First-principles data

r²SCAN+D3(BJ) run on monoclinic ordered GaSe0.75S0.25 (No. 8) finished: avg. interlayer spacing = 7.958 angstrom
r2SCAN run on monoclinic Ir2MnTe6 (No. 12), (010) slab, 5.9-Å-thick slab finished: electron work function = 4.92 eV
PBEsol+SOC run on Ba2UCoO6 (Fm-3m) finished: total magnetic moment per atom = 0.30 Bohr magnetons per atom
PET-OMAD-S (machine-learned potential) run on ScPd6Ge2 (P-62m) finished: formation energy from the elements = -0.61 eV/atom
HSE06 run on monoclinic Ba2LaCu5S6 (No. 12), nitrogen-for-sulfur substitution (3-fold site), substituted fraction x = 1/12 finished: theoretical max. energy gap near EF = 0.910 eV, theoretical HOMO-LUMO gap = 0.683 eV, M_tot per cell = 1 μB, largest on-site spin moment = 0.246 μB
rVV10 run on cubic Cr4AlTe8 (No. 216) finished: density of electronic states g(E) within roughly 0.4 eV on either side of the Fermi level = 0.342 states/eV per atom, spin polarization ratio near the Fermi energy = 55.62 %, largest on-site spin moment = 2.995 μB
r²SCAN+D3(BJ)-ATM run on orthorhombic ordered Ba0.75Ca0.25Te (No. 65), neutral calcium interstitial, calculated in a cell of 32 atoms finished: theoretical max. energy gap near EF = 1.912 eV, theoretical HOMO-LUMO gap = 0.000 eV
PBEsol run on Zr2IrCo (R-3m), neutral Ir vacancy, 32-atom cell, from the pure elements finished: E_form = 2.09 eV
PBEsol run on tetragonal Pd5AuBi2 (No. 139) (remark: doubtful) finished: density of electronic states g(E) within roughly 0.4 eV on either side of the Fermi level = 0.738 states/eV per atom
HSE12s+SOC run on orthorhombic Ca2MgAsSb (No. 36), (100) slab, 6.6-Å-thick slab finished: theoretical E_gap = 0.69 eV
PBEsol run on PtAgBi2 (P-3m1), (10-10) surface, 11.5 Å film finished: surface energy γ = 0.70 J/m2
WC run on alpha-CsReO4 (I41/amd) (remark: doubtful: it includes the strain energy of another functional's geometry) finished: formation energy from the elements = -1.93 eV/atom; vs lab value: CsReO4 (Pnma): formation enthalpy -1076 kJ/mol (298 K)
HSE06 run on Y3Sc4N7 (R-3m), Sr substituting for Y (site 1 of 2), 1 in 9 (remark: doubtful: it includes the strain energy of another functional's geometry) finished: ΔE_sub = 4.68 eV
r2SCAN run on trigonal BaSi2, scandium-for-barium substitution, Sc doping level: 11.1% finished: density of electronic states g(E) within roughly 0.4 eV on either side of the Fermi level = 0.273 states/eV per atom
PBEsol run on Re4Al11 (P-1), neutral C interstitial, 30-atom cell, Re-rich finished: E_form = 1.45 eV
HSE06 run on HgSnSe (P3m1), (11-20) surface, 6.2 Å film finished: electron affinity χ = 3.30 eV